Simulation summary

compound & symmetry & system & method & remark & result \\
\hline
Ru(CH$_3$)Cl$_3$ on the (0001) surface of ruthenium & - & - & RPBE//rev-vdW-DF2 & the same calculation in rev-vdW-DF2 missed its lab check & formation energy (against Ru(s), CH4(g), HCl(g) and H2(g)) -0.57 eV \\
4H-SiC & P63mc & interstitial Cr, in the lowest form on its migration path & HSE06 & a doubtful electronic state; not checked against measurements & relaxation volume (charge 0) 7.3 Å³ \\
layered hexagonal (held flat) AlN with Ca on 8.33% of the cation sites and Ti on 8.33% of the cation sites & - & stress-free, one quasi-random Al40Ca4Ti4N48 cell & r²SCAN+rVV10 & not checked against measurements & energy relative to the wurtzite phase 179.9 meV per formula unit \\
fourth transition state in the aqueous cleavage of the Si-N bond of Si(NH2)3-NHSiH3 (a cluster model of silicon nitride) by water (helped by H3PO4) & - & 3 further explicit waters, etchant at 1 mol/L, associative path; at this point: H transfer & ωB97M-V/SMD//B3LYP-D4 & - & Si-N Wiberg bond order (bond to the leaving group) 0.61; intrinsic atomic orbital charge on the central Si 1.74 e; intrinsic atomic orbital charge on the leaving N -1.08 e \\
a-SiO$_2$ with an OH site density of 4.1 sites/nm² & - & reaction O-H* + TiI4 → O-TiI3* + HI, 1.45 nm² of surface per supercell & rev-vdW-DF2//r²SCAN+rVV10 & not checked against measurements; one patch of a glass that a learned potential made; the slab has a lower form & reaction energy (from the separated reactants to the adsorbed products) -0.69 eV; reaction energy (from the separated reactants to the separated products) -0.46 eV; desorption energy of the gaseous product 0.22 eV \\
a-HfO$_2$ on a-InGaZnO$_4$ & - & added F atom (bonded to 2 Hf at 2.06 to 2.26 Å with an angle of 119°; 2.7 Å into the amorphous HfO2 from the interface) at an O vacancy with added 2 F (charge +2; 0.9 Å into the amorphous HfO2 from the interface) in a stack & HSE06 ΔSCF & atoms' shifts narrowly missed their lab check; one small model of the interface; includes a wider rearrangement of the stack; atoms move off their sites & core-level F 1s binding energy (from the valence band maximum of amorphous InGaZnO4, calibrated to one measured line) 682.25 eV \\
HfZrO4 & Pc & Ta on Hf's site next to interstitial H, polar orthorhombic phase, Hf and Zr in alternate (001) planes, charge 0, C1 symmetry, local vibrational mode: the 3rd highest of 3 & RPBE at r²SCAN's lattice & - & harmonic wavenumber 1146 cm-1 \\
a-Ta$_2$O$_5$ with an OH site density of 4.7 sites/nm² & - & reaction O-H* + RuCpEt(CO)2 → O-Ru(C5H5)(CO)2* + C2H6 (RuCpEt(CO)2 = dicarbonyl(cyclopentadienyl)(ethyl)ruthenium), lateral cell area 1.27 nm², under 10 Pa of gas & transition-state theory on r²SCAN+rVV10 & not checked against measurements; one patch of a glass that a learned potential made; the slab has a lower form & Arrhenius activation energy of desorption of the gaseous product (250 °C) 0.15 eV; log10 of the prefactor of desorption of the gaseous product in s⁻¹ (250 °C) 14.0; log10 of the rate constant of desorption of the gaseous product in s⁻¹ (250 °C) 12.5 \\
lone molybdenum atom on a free-standing one-layer 1T-HfS$_2$ membrane with one missing S atom in the top face & - & - & RPBE on r²SCAN+rVV10 geometries & the same calculation in r2SCAN+rVV10 missed its lab check & binding energy (at its deepest site, against the free atom, positive if bound) 3.35 eV; energy relative to the free atom (at the transition state for passing through) -0.85 eV; energy relative to an adatom on the pristine sheet (at its deepest site) -0.26 eV; energy relative to an adatom on the pristine sheet (at the transition state for passing through) 2.25 eV \\
the reaction AlCl2F* → AlClF* + Cl* on Al/Ir-terminated IrAl(110) & - & - & r²SCAN+rVV10//rev-vdW-DF2 & this method puts whole depositions too far uphill & reaction energy (each species adsorbed separately) 0.06 eV \\
amorphous indium-gallium oxide (3:1 In:Ga) & - & O atom (bonded to 2 In and 1 Ga at 1.83 to 2.11 Å) (the higher in coupling of 2 such), quenched structure 2, no defects & LAK on r²SCAN geometries & such values missed their lab check; a learned potential made the glass & quadrupole coupling C_Q of ¹⁷O 5.25 MHz \\
the Σ3 (55-1)/(117)[1-10] asymmetric tilt grain boundary in rock-salt MgO & - & - & r²SCAN & not checked against measurements & grain boundary energy 2.283 J/m²; excess volume per area 0.61 Å \\
amorphous InGaZnO4 (cooled at 3 K/ps) & - & Zn atom (bonded to 4 O; 3.47 Å from the defect) at interstitial H (charge +1; as a hydroxyl; nearest metals In at 2.5 Å, In at 2.7 Å, In at 2.7 Å, Zn at 2.7 Å and Ga at 2.7 Å) & r²SCAN & not checked against measurements; a learned potential made the glass; without the cell's charged background, about 0.2 eV higher per unit of positive charge; with the core hole its sign may differ & initial-state Zn 1s binding-energy shift (relative to its element's mean in the defect-free film) 0.52 eV; initial-state Zn 1s binding-energy shift (relative to the same atom without the defect) 0.17 eV \\
monoclinic HfO$_2$ & - & Ru$_\text{Hf}$, charge 0, spin 1, about C1 symmetry, nucleus: O with 1 Ru at 1.95 Å and 2 Hf at 2.07 to 2.09 Å, 1.95 Å from the atom with the most spin & PBEsol on HSE06 geometries & - & isotropic ¹⁷O hyperfine coupling a -2.01 MHz; axial ¹⁷O hyperfine coupling b (A∥ = a + 2b) -4.84 MHz; quadrupole coupling eQVzz/h of ¹⁷O -4.37 MHz; net spin on the atom (in its Voronoi cell) 0.054 electrons \\
adsorbed SiICH$_3$ on Si-terminated Mo$_3$Si(110) & - & - & r²SCAN+rVV10//rev-vdW-DF2 & the same calculation in rev-vdW-DF2 missed its lab check & formation energy (against CH4(g), SiH4(g), HI(g) and H2(g)) -1.77 eV \\
elementary step SiH$_3$SiHSiH$_3$* → SiH$_3$SiH* + SiH$_3$* on NiSi(111) with mixed Ni/Si termination & - & - & harmonic transition-state theory on RPBE//rev-vdW-DF2 & an earlier saddle may be higher & log10 of the forward rate constant in s⁻¹ (200 °C) 5.1; log10 of the forward rate constant in s⁻¹ (300 °C) 6.4; log10 of the forward rate constant in s⁻¹ (400 °C) 7.3; log10 of the backward rate constant in s⁻¹ (300 °C, per site at unit coverages) 2.0 \\
substitutional Ti on Si sites at the (131) twin boundary of C54-TiSi$_2$ & - & substituting for Si 2.7 Å from the boundary plane, one antisite atom per 0.73 nm², with a the shortest axis and c the longest & r²SCAN & not checked against measurements & segregation energy from a substitutional site in bulk TiSi2 (negative if bound) -0.41 eV \\
(101) symmetric tilt grain boundary about the [010] axis in θ-CuAl$_2$, with Si replacing Cu & - & GB solute coverage = 1.08 atoms nm⁻² & r²SCAN & a lower structure of the clean boundary exists; the solute's site lies off the boundary plane & shortest Si-Cu distance 2.41 Å; shortest Si-Al distance 2.53 Å; expansion normal to the boundary, relative to the clean one 0.03 Å \\
In$_2$O$_3$ in the amorphous state & - & O atom (bonded to 4 In; to 3 In without the defect; 2.68 Å from the defect) at interstitial H (charge -1; as a hydroxyl; nearest metals In at 2.4 Å, In at 2.5 Å, In at 2.6 Å, In at 2.8 Å and In at 3.1 Å) & HSE06 on r²SCAN geometries & such values missed their lab check; a learned potential made the glass; the structure isn't a minimum in HSE06; metals trap two of the electrons, and in HSE06 such forms are almost never as stable as charge +1; includes a lasting rearrangement of the glass & quadrupole coupling C_Q of ¹⁷O 3.63 MHz \\
H-free amorphous silicon oxycarbide with 9 at.% C (Si$_{42}$C$_{10}$O$_{64}$ model) & - & reaction Si-O + NH3 → Si-NH2 + H-O of one molecule with one Si-O bond, via the lowest-energy TS located among the bonds studied & r²SCAN+rVV10 & barely checked against measurements; the glass is a bond-switching model; probably about 0.2 eV too low, to judge by coupled cluster on molecules; includes the molecule's move from another atom, where it may react more easily & activation barrier (from the molecule's lowest state beside the bond) 0.74 eV \\
gaseous LaCl2I⁺ & - & doublet, cation of: dichloroiodolanthanum & ωB97X-D3(BJ) & - & Hirshfeld charge on the La atom 1.12 e; least positive Hirshfeld charge on one Cl atom -0.21 e; most positive Hirshfeld charge on one Cl atom -0.14 e; Hirshfeld charge on the I atom 0.23 e; Hirshfeld spin population on the La atom 0.01; lowest Hirshfeld spin population on one Cl atom 0.00 \\
F atom elimination from WF$_4$ upon gas-phase electron capture to leave the WF$_3$⁻ anion & - & - & ωB97M-V//ωB97X-D3(BJ) & not checked against measurements & thermochemical threshold energy at 0 K 4.25 eV \\
gaseous IrOF3⁻ & - & quartet, anion of: trifluorooxoiridium & ωB97X-D3(BJ) & a ground state's spin is unsure & Ir-O distance 1.760 Å; shortest Ir-F distance (center to ligand) 1.900 Å; longest Ir-F distance (center to ligand) 1.963 Å; smallest F-Ir-F angle 87 degrees; largest F-Ir-F angle 175 degrees; smallest F-Ir-O angle 93 degrees \\
the aqueous reaction HF + SiH3(GeH3) → SiH3F + GeH4 & - & undissociated molecules at 1 mol/L in pure water, no explicit solvent & LC-ωPBE-D3(BJ)/SMD//B3LYP-D4 & checked against only a few measurements; the continuum hydrates HF too weakly & Gibbs energy of reaction at 25 °C -90.6 kJ/mol \\